DFT results

Formula; Symmetry; Case; Theory; Remark; Result
BaMg2P2; I4/mmm, no. 139; -; DFT (LDA); -; m_e* 0.28 m0
La8P4Se2S; C2/m, no. 12; [010] axis strained uniaxially by -0.8%; DFT-HSE06; -; volume per atom 28.7 Å³/atom
CsRbNbCl4Br2; I-4m2; +1.5% uniaxial strain along [001]; DFT-PBEsol; -; "electronic DOS in a window of about ±0.2 eV centered on the Fermi energy 1.117 states/eV per atom; ΔE vs. the undeformed cell 0.235 meV atom⁻¹; uniaxial normal stress (compression negative) 0.201 GPa"
AgCuAu3Sn3; P3m1, no. 156; (10-10)-plane biaxial strain: +1.5%; DFT-r2SCAN; -; volume per atom 21.3 Å³/atom
HfTa3V4; P4/mmm, no. 123; -; DFT-PBEsol; -; volume per atom 15.8 Å³/atom
Ti2SnN; P6_3/mmc, no. 194; -; SCAN; -; volume per atom 14.4 Å³/atom
Na2InAlTe4; I-4, no. 82; -; WC; without LO-TO splitting; highest-frequency Γ mode without LO–TO splitting 324 cm-1
V4Ni3Co; P4/mmm, no. 123; -; SevenNet-0 (machine-learned potential); -; "C11 145.3 GPa; C12 175.8 GPa; C13 133.4 GPa; C33 279.1 GPa; C44 66.85 GPa"
CuBiO2; P2_1/m, no. 11; -; MACE-MPA-0+D3(BJ) (machine-learned potential); -; incompressibility 54 GPa
KBe4As3; P4/mmm, no. 123; -; PET-OMat-S (machine-learned potential); -; formation energy from the elements -0.26 eV atom⁻¹
ordered HgS0.25Se0.75; Pmm2, no. 25; -; DFT-PBEsol; -; "G_VRH 14.45 GPa; isotropic Young's modulus in the Voigt–Reuss–Hill (VRH) scheme 39.77 GPa; isotropic Poisson ratio (VRH) 0.376; polycrystalline P-wave velocity 3.021 km/s; polycrystalline shear wave velocity 1.347 km/s; Θ_D (elastic) 149.2 K"
WAg; Pm-3m, no. 221; at 3 GPa; DFT-r2SCAN; -; volume per atom 16.1 Å³/atom
C5RuSe5; C2/c, no. 15; at 4 GPa; BEEF-vdW; -; calculated lowest direct band-gap energy E_dir 0.886 eV
BiCN2F; Cmcm, no. 63; -; r2SCAN+SOC; -; m_e* 0.73 m0
Ag7Ni3; C2/m, no. 12; -; DFT-r2SCAN; -; "mass per unit volume 10.13 g cm⁻³; average nearest-neighbor distance ⟨d_NN⟩ 2.645 Å; a-axis lattice constant 9.493 Å; b-axis lattice constant 2.834 Å; cell length c 11.46 Å; lattice parameter β (conventional cell) 98.19 deg"
PtAl; P63/mmc; -; PET-OMat-S (machine-learned potential); -; "C44 70.53 GPa; isotropic Poisson ratio (VRH) 0.412"